Computed values

Task: estimate the HSE06 hybrid DFT result for a neutral Sc antisite on the Zr site (ScZr) in ScZr2InN in P4/mmm (30-atom cell, from the pure elements) (remark: doubtful: it includes the strain energy of another functional's geometry).
Answer: defect formation energy -0.61 eV

Q: What does DFT-LDA give for TiCo2 in Pnma?
A: The density of states within about 0.4 eV of the Fermi level is 1.049 states/eV per atom, the spin polarisation near the Fermi level is -9.70 % and the largest spin moment on one atom is 0.255 μB.

Q: What does r2SCAN meta-GGA give for a neutral In vacancy (VIn) (next to 5 In) in BaZnIn6 in P4/mmm (32-atom cell)?
A: The density of states within about 0.4 eV of the Fermi level is 0.302 states/eV per atom.

Q: What does r2SCAN meta-GGA give for Sc6Al2O in Fm-3m?
A: The density is 3.279 g/cm³, the mean distance to the nearest neighbour is 2.395 Å, the lattice constant a is 8.829 Å and the mean distance from Al to its 12 nearest neighbours is 3.121 Å.

Q: What does r2SCAN meta-GGA give for Cu replacing Nb (CuNb) in M-YNbO4 (1 in 4)?
A: The substitution energy is 12.57 eV.

Q: What does r2SCAN meta-GGA give for MgLa2 (110) in P4/mmm (5.3 Å film)?
A: The mean distance to the nearest neighbour is 3.337 Å, the distance between the film's outermost nuclei is 3.080 Å and the shortest distance between two atoms is 3.317 Å.

Task: estimate the HSE06 hybrid DFT result for P replacing O (PO) (site 2 of 2) in SrZrO3 in Pnma (4.17% P).
Answer: lattice constant a 5.939 Å, lattice constant b 8.139 Å, lattice constant c 5.901 Å, mean distance from the doped site to its 2 nearest neighbours 2.468 Å and change in volume per atom 3.387 %

Q: What does r2SCAN meta-GGA give for a neutral Al antisite on the Fe site (AlFe) in LuFe4Al8 in I4/mmm (26-atom cell)?
A: The mean outward shift of the defect site's first shell of neighbours is 0.066 Å and the largest shift of a host atom is 0.103 Å.

Task: estimate the BEEF-vdW result for a neutral interstitial Li atom (Li_i) in NaSrAs in F-43m (24-atom cell) (remark: doubtful).
Answer: net spin moment of the cell 0.334 μB and largest spin moment on one atom 0.012 μB

Q: What does vdW-DF2 give for Mn replacing Cr (MnCr) in HfNbCr4 in F-43m (1 in 16)?
A: The substitution energy is -0.22 eV.

Task: estimate the N12-SX result for RbReO4 (001) in I4_1/a (13.0 Å film).
Answer: electron affinity 2.70 eV

Q: What does mBEEF give for the (010) surface of NbW2Mo3 in Cmmm (9.5 Å film) (remark: doubtful: it includes the strain energy of another functional's geometry)?
A: The surface energy is 4.00 J/m2.

Task: estimate the MEAM (force field) result for MnFe2Co2 in P-1.
Answer: volume 11.6 Å³/atom

Q: What does r2SCAN meta-GGA give for Sr6AlSb2 (10-10) in P-62m (14.9 Å film)?
A: The density of states within about 0.2 eV of the Fermi level is 0.604 states/eV per atom.

Task: estimate the MACE-MPA-0+D3(BJ) (machine-learned potential) result for LaI3 in Cmcm.
Answer: energy of formation -1.94 eV/atom
In experiments on it, the formation enthalpy is -167.4 kcal/mol, or -1.815 eV/atom (298 K).

Task: estimate the EAM (force field) result for Ti3Co2Al3 in P-62m (remark: doubtful: it relaxed to a cell whose proportions differ from the given one's by over 8%).
Answer: bulk modulus 85 GPa

Q: What does r2SCAN meta-GGA give for a neutral W vacancy (VW) (site 1 of 5) in W5AlN6 in P3m1 (48-atom cell)?
A: The mean outward shift of the defect site's first shell of neighbours is -0.058 Å and the largest shift of a host atom is 0.241 Å.

Task: estimate the DFT (PBEsol) result for Fe2Co (10-10) in P-3m1 (3.4 Å film).
Answer: work function 4.47 eV

Task: estimate the HSE06 hybrid DFT result for MgSc3Pd2 (110) in P4/mmm (11.9 Å film).
Answer: density of states within about 0.2 eV of the Fermi level 0.641 states/eV per atom

Q: What does HSE06 hybrid DFT give for Si replacing Ni (SiNi) in D019 Ni3In (1 in 18)?
A: The density of states within about 0.4 eV of the Fermi level is 0.324 states/eV per atom, the spin polarisation near the Fermi level is -17.18 % and the largest spin moment on one atom is 0.827 μB.

Task: estimate the rVV10 result for a sheet of LaH2I in R-3m (2 layers).
Answer: calculated smallest direct gap 2.625 eV

Q: What does r2SCAN meta-GGA give for InGaAlP3 (010) in Cc (17.8 Å film)?
A: The surface energy is 0.92 J/m2.

Task: estimate the r2SCAN-L result for TiNbCAs in P-6m2.
Answer: density of states within about 0.4 eV of the Fermi level 0.339 states/eV per atom

Task: estimate the r2SCAN meta-GGA result for ZrWMo2S8 in P3m1.
Answer: density of states within about 0.4 eV of the Fermi level 0.135 states/eV per atom